DFT results

monoclinic HfO2, Si_Hf–Si_Hf, minimum-energy configuration at every charge state; hybrid DFT (HSE06) (remark: it may have changed its form; not checked against measurements); formation energy at -2% (001) biaxial strain relative to the unstrained crystal, charge state -2, Fermi level at the valence band maximum -238 meV
rhombohedral perovskite LaAlO3, V_Al–Hf_Al, minimum-energy configuration at every charge state; hybrid DFT (HSE06) (remark: rough, as the host's stress is far from linear; it may have changed its form; not checked against measurements); formation energy at -2% (001) biaxial strain relative to the unstrained crystal, charge state -2, Fermi level at the valence band maximum 805 meV
ordered Hf0.5Zr0.5O2 (#7), Ta_Hf–Al_Hf, ordered alloy, lowest-energy configuration for each charge state; hybrid DFT (HSE06) (remark: the supercell may bias an open shell's anisotropy; it may have changed its form; not checked against measurements); formation energy at -2% (001) biaxial strain relative to the unstrained crystal, charge state -1, Fermi level at the valence band maximum -234 meV